Computed values

- Ni4Al [I4/m, No. 87]: r2SCAN bare conduction-electron plasma energy E_p 5.02 eV, position of the lowest plasmon resonance 13.03 eV, plasmonic quality factor −ε_1/ε_2 at 633 nm 0.53, solar absorptance of an opaque sample 32 %, luminous transmittance of a 10 nm thick film 23 %, bandwidth of hyperbolic dispersion 0.00 eV
- NbV2Mn3 [P4/mmm]: r2SCAN bare conduction-electron plasma energy E_p 2.58 eV, minimum Drude plasma frequency over polarization directions 0.96 eV, position of the lowest plasmon resonance 15.61 eV, solar absorptance of an opaque sample 41 %, luminous transmittance of a 10 nm thick film 17 %, bandwidth of hyperbolic dispersion 0.00 eV
- CrTiN2 [R-3m, No. 166]: r2SCAN bare conduction-electron plasma energy E_p 4.52 eV, minimum Drude plasma frequency over polarization directions 3.70 eV, position of the lowest plasmon resonance 12.15 eV, solar absorptance of an opaque sample 53 %, luminous transmittance of a 10 nm thick film 49 %, bandwidth of hyperbolic dispersion 0.19 eV
- Ti4AlN2 [Cmcm, No. 63]: r2SCAN bare conduction-electron plasma energy E_p 3.10 eV, minimum Drude plasma frequency over polarization directions 1.85 eV, position of the lowest plasmon resonance 15.79 eV, solar absorptance of an opaque sample 45 %, luminous transmittance of a 10 nm thick film 24 %, bandwidth of hyperbolic dispersion 0.00 eV
- Pu2TcAu [P4/mmm, No. 123]: r2SCAN bare conduction-electron plasma energy E_p 3.86 eV, minimum Drude plasma frequency over polarization directions 3.36 eV, position of the lowest plasmon resonance 12.01 eV, plasmonic quality factor −ε_1/ε_2 at 633 nm 0.04, solar absorptance of an opaque sample 37 %, luminous transmittance of a 10 nm thick film 17 %
- Cu2AuSn [Ama2, No. 40]: r2SCAN bare conduction-electron plasma energy E_p 6.49 eV, minimum Drude plasma frequency over polarization directions 6.22 eV, position of the lowest plasmon resonance 13.20 eV, plasmonic quality factor −ε_1/ε_2 at 633 nm 0.61, solar absorptance of an opaque sample 29 %, luminous transmittance of a 10 nm thick film 22 %
- TaNbNi2B2 [Amm2, No. 38]: r2SCAN bare conduction-electron plasma energy E_p 3.47 eV, minimum Drude plasma frequency over polarization directions 2.20 eV, position of the lowest plasmon resonance 20.60 eV, solar absorptance of an opaque sample 43 %, luminous transmittance of a 10 nm thick film 18 %, bandwidth of hyperbolic dispersion 0.00 eV
- PbTaSe2 [P-6m2, No. 187]: r2SCAN bare conduction-electron plasma energy E_p 4.04 eV, minimum Drude plasma frequency over polarization directions 2.35 eV, position of the lowest plasmon resonance 17.94 eV, solar absorptance of an opaque sample 54 %, luminous transmittance of a 10 nm thick film 41 %, bandwidth of hyperbolic dispersion 0.00 eV
- Bi2AuO5 [P4/ncc, No. 130]: r2SCAN bare conduction-electron plasma energy E_p 1.42 eV, minimum Drude plasma frequency over polarization directions 0.61 eV, position of the lowest plasmon resonance 10.64 eV, solar absorptance of an opaque sample 75 %, luminous transmittance of a 10 nm thick film 71 %, bandwidth of hyperbolic dispersion 0.19 eV
- Ca2Zn4Ga3Sn [P-4m2, No. 115]: r2SCAN bare conduction-electron plasma energy E_p 5.64 eV, minimum Drude plasma frequency over polarization directions 4.70 eV, position of the lowest plasmon resonance 12.83 eV, solar absorptance of an opaque sample 39 %, luminous transmittance of a 10 nm thick film 19 %, bandwidth of hyperbolic dispersion 0.00 eV
- YScRu [I4mm]: r2SCAN bare conduction-electron plasma energy E_p 2.97 eV, minimum Drude plasma frequency over polarization directions 2.13 eV, position of the lowest plasmon resonance 12.18 eV, plasmonic quality factor −ε_1/ε_2 at 633 nm 0.02, solar absorptance of an opaque sample 46 %, luminous transmittance of a 10 nm thick film 30 %
- SmPt2Ge2 [P4/nmm, No. 129]: r2SCAN bare conduction-electron plasma energy E_p 4.77 eV, minimum Drude plasma frequency over polarization directions 3.03 eV, position of the lowest plasmon resonance 16.77 eV, plasmonic quality factor −ε_1/ε_2 at 633 nm 0.34, solar absorptance of an opaque sample 42 %, luminous transmittance of a 10 nm thick film 41 %
- ZnIn5Se8 [F-43m, No. 216]: r2SCAN+rVV10 bare conduction-electron plasma energy E_p 2.87 eV, position of the lowest plasmon resonance 1.09 eV, spectral width of the transmission window above the plasmon 1.07 eV, solar absorptance of an opaque sample 70 %, luminous transmittance of a 10 nm thick film 75 %, mean ε2 over 800–2500 nm (interband only, no Drude term) 0.75
- Sc4AgS2 [Cmcm, No. 63]: r2SCAN bare conduction-electron plasma energy E_p 2.32 eV, minimum Drude plasma frequency over polarization directions 1.64 eV, position of the lowest plasmon resonance 12.78 eV, plasmonic quality factor −ε_1/ε_2 at 633 nm 0.12, solar absorptance of an opaque sample 49 %, luminous transmittance of a 10 nm thick film 43 %
- LaPd2Al2 [I4/mmm]: r2SCAN bare conduction-electron plasma energy E_p 5.66 eV, minimum Drude plasma frequency over polarization directions 3.57 eV, position of the lowest plasmon resonance 12.81 eV, plasmonic quality factor −ε_1/ε_2 at 633 nm 1.0, solar absorptance of an opaque sample 32 %, luminous transmittance of a 10 nm thick film 40 %
- ScHfRuIr [F-43m, No. 216]: r2SCAN bare conduction-electron plasma energy E_p 2.87 eV, position of the lowest plasmon resonance 13.66 eV, plasmonic quality factor −ε_1/ε_2 at 633 nm 0.12, solar absorptance of an opaque sample 45 %, luminous transmittance of a 10 nm thick film 30 %, mean ε2 over 800–2500 nm (interband only, no Drude term) 44
- Sr2Pt4Ge3P [P-4m2, No. 115]: r2SCAN bare conduction-electron plasma energy E_p 4.57 eV, minimum Drude plasma frequency over polarization directions 1.96 eV, position of the lowest plasmon resonance 15.34 eV, plasmonic quality factor −ε_1/ε_2 at 633 nm 0.58, solar absorptance of an opaque sample 39 %, luminous transmittance of a 10 nm thick film 38 %
- La2MgNi2 [P4/mbm, No. 127]: r2SCAN bare conduction-electron plasma energy E_p 3.30 eV, minimum Drude plasma frequency over polarization directions 3.14 eV, position of the lowest plasmon resonance 11.65 eV, plasmonic quality factor −ε_1/ε_2 at 633 nm 0.29, solar absorptance of an opaque sample 37 %, luminous transmittance of a 10 nm thick film 23 %
- BaY2Ni4Ga2 [C2/m, No. 12]: r2SCAN bare conduction-electron plasma energy E_p 3.14 eV, minimum Drude plasma frequency over polarization directions 2.29 eV, position of the lowest plasmon resonance 12.01 eV, plasmonic quality factor −ε_1/ε_2 at 633 nm 0.13, solar absorptance of an opaque sample 42 %, luminous transmittance of a 10 nm thick film 28 %
- MgCoSi3 [Cmmm, No. 65]: r2SCAN bare conduction-electron plasma energy E_p 4.71 eV, minimum Drude plasma frequency over polarization directions 3.08 eV, position of the lowest plasmon resonance 18.25 eV, solar absorptance of an opaque sample 45 %, luminous transmittance of a 10 nm thick film 30 %, bandwidth of hyperbolic dispersion 0.00 eV
- Y2MgIr2 [Immm, No. 71]: r2SCAN bare conduction-electron plasma energy E_p 3.70 eV, minimum Drude plasma frequency over polarization directions 3.10 eV, position of the lowest plasmon resonance 12.21 eV, solar absorptance of an opaque sample 47 %, luminous transmittance of a 10 nm thick film 32 %, bandwidth of hyperbolic dispersion 0.00 eV
- Mg3Pd2Ag3 [P-62m, No. 189]: r2SCAN bare conduction-electron plasma energy E_p 6.90 eV, minimum Drude plasma frequency over polarization directions 6.09 eV, position of the lowest plasmon resonance 7.69 eV, plasmonic quality factor −ε_1/ε_2 at 633 nm 2.7, solar absorptance of an opaque sample 19 %, luminous transmittance of a 10 nm thick film 48 %
- CuAgAuGa [F-43m, No. 216]: r2SCAN bare conduction-electron plasma energy E_p 8.47 eV, position of the lowest plasmon resonance 2.27 eV, spectral width of the transmission window above the plasmon 0.00 eV, plasmonic quality factor −ε_1/ε_2 at 633 nm 4.6, solar absorptance of an opaque sample 22 %, luminous transmittance of a 10 nm thick film 60 %
- IrPdPt6 [P4/mmm]: r2SCAN bare conduction-electron plasma energy E_p 6.36 eV, minimum Drude plasma frequency over polarization directions 5.38 eV, plasmonic quality factor −ε_1/ε_2 at 633 nm 1.0, solar absorptance of an opaque sample 20 %, luminous transmittance of a 10 nm thick film 15 %, bandwidth of hyperbolic dispersion 0.00 eV
- Ca2Rh2Sn [C2/c, No. 15]: r2SCAN bare conduction-electron plasma energy E_p 2.54 eV, minimum Drude plasma frequency over polarization directions 1.90 eV, position of the lowest plasmon resonance 11.34 eV, solar absorptance of an opaque sample 46 %, luminous transmittance of a 10 nm thick film 26 %, bandwidth of hyperbolic dispersion 0.00 eV
- FeIr3Al4 [I4/mmm, No. 139]: r2SCAN bare conduction-electron plasma energy E_p 5.32 eV, minimum Drude plasma frequency over polarization directions 5.22 eV, position of the lowest plasmon resonance 23.78 eV, solar absorptance of an opaque sample 50 %, luminous transmittance of a 10 nm thick film 31 %, bandwidth of hyperbolic dispersion 0.00 eV
- ScNi6Zn6 [Immm]: r2SCAN bare conduction-electron plasma energy E_p 4.09 eV, minimum Drude plasma frequency over polarization directions 2.98 eV, position of the lowest plasmon resonance 13.61 eV, plasmonic quality factor −ε_1/ε_2 at 633 nm 0.62, solar absorptance of an opaque sample 33 %, luminous transmittance of a 10 nm thick film 29 %
- ScMgPd4In2 [R-3m, No. 166]: r2SCAN bare conduction-electron plasma energy E_p 5.35 eV, minimum Drude plasma frequency over polarization directions 4.57 eV, position of the lowest plasmon resonance 11.96 eV, plasmonic quality factor −ε_1/ε_2 at 633 nm 0.26, solar absorptance of an opaque sample 36 %, luminous transmittance of a 10 nm thick film 36 %
- Sc2Au4ZnAl [R-3m, No. 166]: r2SCAN bare conduction-electron plasma energy E_p 5.57 eV, minimum Drude plasma frequency over polarization directions 5.49 eV, position of the lowest plasmon resonance 12.67 eV, plasmonic quality factor −ε_1/ε_2 at 633 nm 1.1, solar absorptance of an opaque sample 31 %, luminous transmittance of a 10 nm thick film 44 %
- CeV2Al20 [Fd-3m, No. 227]: r2SCAN bare conduction-electron plasma energy E_p 2.75 eV, position of the lowest plasmon resonance 16.26 eV, plasmonic quality factor −ε_1/ε_2 at 633 nm 0.58, solar absorptance of an opaque sample 29 %, luminous transmittance of a 10 nm thick film 17 %, mean ε2 over 800–2500 nm (interband only, no Drude term) 87
- La3Rh2Pd2Ge4 [Immm]: r2SCAN bare conduction-electron plasma energy E_p 3.52 eV, minimum Drude plasma frequency over polarization directions 2.77 eV, position of the lowest plasmon resonance 13.10 eV, plasmonic quality factor −ε_1/ε_2 at 633 nm 0.15, solar absorptance of an opaque sample 44 %, luminous transmittance of a 10 nm thick film 39 %
- TiV2C2 [Immm]: r2SCAN bare conduction-electron plasma energy E_p 3.68 eV, minimum Drude plasma frequency over polarization directions 2.35 eV, position of the lowest plasmon resonance 12.72 eV, solar absorptance of an opaque sample 46 %, luminous transmittance of a 10 nm thick film 22 %, bandwidth of hyperbolic dispersion 0.00 eV